DFT results

With r²SCAN, we obtain for Cr₃FeCo₄ (space group I4/mmm) (+3% biaxial strain parallel to (001), zero out-of-plane strain) (remark: doubtful) a net magnetization of 0.0 μB/atom.